(1 0 0) cubic PbSn3Te4 surface [Pm-3m], top layer Sn2Te2, then PbSnTe2 and, on the other side, top layer PbSnTe2, then Sn2Te2 | r²SCAN+rVV10 | average surface energy: 0.34 J/m2 | directionally averaged mean tensile surface stress f: -0.1 N/m
(1 1 1) tetragonal NiRuGa2 surface [P4/mmm], top layer NiRuGa2, then NiRuGa2 | r2SCAN meta-GGA | surface energy σ: 1.45 J/m2
(1 3 0) orthorhombic Ti3WIr2 surface [Cmmm], top layer 2 Ti (out of 3 Ti), then WIr2 and, on the other side, top layer Ti (out of 3 Ti), then WIr2 | r2SCAN meta-GGA | average surface energy: 3.15 J/m2 | directionally averaged mean tensile surface stress f: 2.9 N/m
orthorhombic SrBiO2Br [Cmcm], Sr_Bi | r²SCAN with HSE06 band edges (remark: further charges may be stable) | no. of unpaired electrons for defect charge 0: 1 | no. of unpaired electrons for defect charge -1: 0.00
hexagonal Ti5Si3 [P63/mcm], dilute-limit V incorporation | r2SCAN meta-GGA (remark: it replaces Ti; with a chemical potential of -0.71 eV for the replaced atom) | solution energy E_sol (elemental solute reference): -0.67 eV
rhombohedral NaSmSe2 [R-3m], V_Na | r²SCAN+rVV10 with HSE06 band edges (remark: further charges may be stable; 4f levels left out) | transition level ε(0/-) measured from the VBM: 0.06 eV | transition level ε(0/-) measured down from the CBM: 2.48 eV
rhombohedral VTeS [R-3m] | r²SCAN+rVV10 | shortest V–S distance: 2.34 Å | shortest V–Te distance: 2.77 Å
HgP2 [Pna21], interstitial H | r²SCAN with HSE06 band edges | transition level ε(+/-) measured from the VBM: 1.25 eV | transition level ε(+/-) measured down from the CBM: 0.66 eV
(1 0 0) orthorhombic KNOF2 surface [Pnma], top layer N, then O | r2SCAN meta-GGA | outward relaxation of surface N atoms relative to the slab center: -0.08 Å
(0 0 1) orthorhombic SrPdIn2 surface [Cmcm], top layer In, then In | r2SCAN meta-GGA | electron work function: 4.10 eV
hexagonal Nb3Se4 [P63/m], dilute-limit Mg incorporation | r2SCAN meta-GGA (remark: it replaces Nb; with a chemical potential of -0.83 eV for the replaced atom) | solution energy E_sol (elemental solute reference): -0.81 eV
(0 0 1) tetragonal Ga2SbP surface [I-42d], top layer a half-occupied layer of Ga, then SbP, from the bulk band edges | r2SCAN meta-GGA | ionisation energy: 4.66 eV